First-principles data

Formula & Space group & Case & Theory & Remark & net reaction energy per atom removed [eV] \\
\hline
Al$_2$O$_3$ in its bulk form & R-3c & etch reaction 1/2 Al2O3(s) + 3 HCl(g) + PEt3(g) → AlCl3(PEt3)(g) + 1.5 H2O(g) & rev-vdW-DF2//r2SCAN+rVV10 & only r2SCAN+rVV10 has a lab check's verdict & -0.26 \\